DFT results

Compound	Space group	Case	Method	Remark	Result
Ti3VRu2Si4	Amm2	+3% uniaxial strain along [010]	MACE-MPA-0 (machine-learned potential)	doubtful: it relaxed to a cell whose proportions differ from the given one's by over 8%	energy relative to the unstrained cell 8.988 meV/atom; uniaxial stress, positive in tension 6.611 GPa
Te2I	C2/m	+4.5% shear strain between [001] and [010]	r²SCAN+D3(BJ)	-	energy relative to the unstrained cell 3.126 meV/atom; shear stress 0.566 GPa
Na4K2I5Cl	C2/m	+2.4% shear strain between [010] and [001]	PET-OMat-S+D3(BJ) (machine-learned potential)	-	energy relative to the unstrained cell 0.550 meV/atom; shear stress 0.218 GPa
Zr3MoRu2Si3	Amm2	-0.5% uniaxial strain along [001]	r2SCAN meta-GGA	-	energy relative to the unstrained cell 0.411 meV/atom; uniaxial stress, positive in tension -1.389 GPa
PuPt2Si2	P4/nmm	+1.5% biaxial strain in the (001) plane	PET-OMat-S (machine-learned potential)	not the ground state	energy relative to the unstrained cell 3.329 meV/atom; mean in-plane stress, positive in tension 1.896 GPa
TaW3C2N2	Cm	-0.8% uniaxial strain along [001]	PET-MAD-S 1.6 (machine-learned potential)	-	energy relative to the unstrained cell 1.095 meV/atom; uniaxial stress, positive in tension -4.059 GPa
Ta3Nb2Rh	P4/mmm	-0.75% biaxial strain in the (001) plane	MACE-MPA-0 (machine-learned potential)	-	energy relative to the unstrained cell 2.267 meV/atom; mean in-plane stress, positive in tension -2.762 GPa
Ba5As3	P63/mcm	+3% biaxial strain in the (0001) plane	r2SCAN meta-GGA	doubtful	energy relative to the unstrained cell 14.51 meV/atom
C12H10Cl2HgN2O4	P-1	-4.5% biaxial strain in the (001) plane, other dimensions held	PET-OMat-S+D3(BJ) (machine-learned potential)	-	energy relative to the unstrained cell 5.012 meV/atom; mean in-plane stress, positive in tension -1.839 GPa
rhombohedral LaFeO3	R-3c	-1% uniaxial strain along [11-20]	SevenNet-0 (machine-learned potential)	doubtful	energy relative to the unstrained cell -0.477 meV/atom; uniaxial stress, positive in tension -1.435 GPa
FePtNi4	C2/m	+5.4% shear strain between [001] and [010]	PET-OMat-S (machine-learned potential)	-	energy relative to the unstrained cell 14.02 meV/atom; shear stress 7.029 GPa
beta-tridymite SiO2	P63/mmc	+1.5% shear strain between [11-20] and [0001]	PBEsol+D3	-	energy relative to the unstrained cell 0.514 meV/atom; shear stress 0.637 GPa
ilmenite-type CaSnO3	-	-4.5% biaxial strain in the (0001) plane	CHGNet 0.3.0 (machine-learned potential)	-	energy relative to the unstrained cell 35.81 meV/atom; mean in-plane stress, positive in tension -9.533 GPa
Hg4Zn3Se2Te5	R3m	+4.5% shear strain between [1-100] and [0001]	Stillinger-Weber (force field)	-	energy relative to the unstrained cell 3.145 meV/atom; shear stress 0.760 GPa
ScMnPt2	P4/mmm	-3.6% biaxial strain in the (001) plane	WC	-	energy relative to the unstrained cell 34.17 meV/atom; mean in-plane stress, positive in tension -9.563 GPa
rhombohedral graphite (C)	-	+1.5% uniaxial strain along [11-20], other dimensions held	rev-vdW-DF2	-	energy relative to the unstrained cell 6.216 meV/atom; uniaxial stress, positive in tension 15.18 GPa